| Crystal | Space group | Method | ΔEf [eV atom⁻¹] |
|---|---|---|---|
| NbTi3 | I4/mmm | PBEsol | 0.08 |
| Ti2Zr2N3 | C2/m | r²SCAN | -1.69 |